DFT results

With DFT (r2SCAN), we obtain for the (0001) surface of CaAl2As2O7 (R32) an ionization potential of 5.3 eV.